Calculations on hexagonal BaAg2In9 (space group P6/mmm, No. 191) with r2SCAN yield a plasma energy of 5.54 eV, an rms Fermi velocity ⟨v_F²⟩^(1/2) of 8.27 ×10⁵ m/s, a product of electrical resistivity ρ and carrier mean free path λ of 14.0 ×10⁻¹⁶ Ω m², a ħω_p,min of 5.25 eV, a Drude plasma energy (maximum over directions) of 5.68 eV and a ρλ product along the best axis of 13.6 ×10⁻¹⁶ Ω m².

Calculations on B2 HfCo (space group Pm-3m) with r2SCAN yield an electronic density of states at the Fermi level N(E_F) of 0.38 per eV per atom.